First-principles data

CoCp(CO)2 adsorbed on Si-terminated CoSi2(111) precovered with 8.1 Cl per nm², 1.49 nm² cell
functional: rev-vdW-DF2
remark: the surface itself rearranges
longest Co-C bond length in the adsorbate: 2.11 Å
maximum C–C bond distance in the adsorbate: 1.44 Å
intramolecular C–O bond length of the adsorbed species: 1.16 Å